UPt5 (F-43m), Au substituting for Pt (6-fold site), 5% Au | LDA | density of states within about 0.4 eV of the Fermi level 1.422 states/eV per atom | spin polarisation near the Fermi level 42.18 % | net spin moment of the cell 2.423 μB | largest spin moment on one atom 0.743 μB
TiNi4Cu3 (Fmmm), V substituting for Ti, 1 in 4 | HSE06 | density of states within about 0.4 eV of the Fermi level 0.392 states/eV per atom
Ti<sub>2</sub>ZnSn (I4/mmm) | HSE06 | density of states within about 0.4 eV of the Fermi level 0.506 states/eV per atom
Y<sub>4</sub>PSe<sub>2</sub>S (P2/m), Br<sub>S</sub>, 1 of 4 replaced | BEEF-vdW | density of states within about 0.4 eV of the Fermi level 0.408 states/eV per atom
LaZn4Ga2 (P2/m) | HSE06 | density of states within about 0.4 eV of the Fermi level 0.268 states/eV per atom
A15 Nb<sub>3</sub>Bi | r2SCAN | density of states within about 0.4 eV of the Fermi level 0.564 states/eV per atom
Ni3In2Se2 (R-3m), Fe substituting for Ni, 1 in 12 | HSE06 | density of states within about 0.4 eV of the Fermi level 0.210 states/eV per atom | spin polarisation near the Fermi level 10.82 % | net spin moment of the cell 6.42 μB | largest spin moment on one atom 3.055 μB
CaCrMoO₆ (Cm) | BLYP | density of states within about 0.4 eV of the Fermi level 0.315 states/eV per atom | spin polarisation near the Fermi level 73.52 % | largest spin moment on one atom 1.473 μB
TaNiSi (P-62m) | HSE06 | density of states within about 0.4 eV of the Fermi level 0.430 states/eV per atom
4H(a)-TaSe<sub>2</sub>, Na<sub>Ta</sub> (site 3 of 3), 1 of 12 replaced | rVV10 | density of states within about 0.4 eV of the Fermi level 0.594 states/eV per atom
Sb<sub>8</sub>Te<sub>3</sub> (C2/m) | HSE06+D3(BJ) | density of states within about 0.4 eV of the Fermi level 0.117 states/eV per atom
V3WB8 (P6/mmm) | PBEsol | density of states within about 0.4 eV of the Fermi level 0.425 states/eV per atom | shear modulus (Hill average) 225.8 GPa | Young's modulus (Hill average) 545.7 GPa | elastic constant C11 672.9 GPa | elastic constant C12 146.4 GPa | elastic constant C13 172.2 GPa